| Compound | Space group | System | Functional | Remark | Result |
|---|---|---|---|---|---|
| MgAl2SnO6 | R32, No. 155 | - | LDA | - | hole mass (harmonic mean over directions) 0.683 m_e |
| Mg2InVO6 | Cc, No. 9 | - | PBE | doubtful | hole mass (harmonic mean over directions) 2.942 m_e |
| Ge2ZnO3 | C2/m | - | LAK | - | hole mass (harmonic mean over directions) 1.419 m_e |
| ordered In0.25Ga0.75P | R3m, No. 160 | +3% biaxial strain in (0001), no Poisson relaxation | PBEsol | - | hole mass (harmonic mean over directions) 0.183 m_e; energy relative to the unstrained cell 20.82 meV/atom; mean in-plane stress, positive in tension 4.995 GPa |